{"compound": "cubic RuSi (ruthenium monosilicide)", "space_group": "Pm-3m", "system": "In solute, element-rich limits at μi = μi(pure element) or where a vacancy formation energy reaches zero, other compounds neglected", "method": "optB86b-vdW on r²SCAN geometries", "remark": "the same calculation in r2SCAN missed its lab check; may not be converged with the cell's size; this route is in doubt", "Ru-rich equilibrium activation enthalpy of diffusion via V_Ru, with its most stable site as the zero of energy [eV]": 7.40, "activation energy for Ru-vacancy-mediated diffusion at equilibrium under Si-rich conditions, referenced to the most stable site [eV]": 5.59}
{"compound": "cubic RuAl (ruthenium aluminide)", "space_group": "Pm-3m", "system": "Ga solute, element-rich limits at μi = μi(pure element) or where a vacancy formation energy reaches zero, other compounds neglected", "method": "RPBE on r²SCAN geometries", "remark": "the same calculation in r2SCAN missed its lab check; this route is in doubt", "Ru-rich equilibrium activation enthalpy of diffusion via V_Ru, with its most stable site as the zero of energy [eV]": 4.66, "activation energy for Al-vacancy-mediated diffusion at equilibrium under Ru-rich conditions, referenced to the most stable site [eV]": 5.08, "activation energy for Ru-vacancy-mediated diffusion at equilibrium under Al-rich conditions, referenced to the most stable site [eV]": 2.36, "Al-rich equilibrium activation enthalpy of diffusion via V_Al, with its most stable site as the zero of energy [eV]": 7.86}